Calculated properties

LDA gives Cd3GeS3Te (Amm2) (-4.5% biaxial strain in the (001) plane) a calculated direct gap E$_g$,dir of 1.233 eV.
r2SCANh predicts that monoclinic Zn$_2$Si$_2$PSb$_2$As (No. 5) ((001) plane strained biaxially by +4.5%) has a calculated direct gap E$_g$,dir of 0.763 eV.
MVS gives Ba3SiS4O (R3m) a calculated direct gap E$_g$,dir of 3.588 eV.
PBEsol gives Rb4ZrTiP4 (I222) a calculated direct gap E$_g$,dir of 0.536 eV.
HSE06+D3 gives C12H8AuN5O3 (C2) a calculated direct gap E$_g$,dir of 2.753 eV.
HSE06+D3 predicts that orthorhombic carbon disulphide (No. 64) (2 GPa) has a calculated direct gap E$_g$,dir of 3.598 eV.
PBEsol gives hexagonal KTaO$_2$ (No. 194) a calculated direct gap E$_g$,dir of 0.986 eV.
evGW@r2SCAN gives W3MoO12 (I4mm) (at 3 GPa) a calculated direct gap E$_g$,dir of 1.482 eV.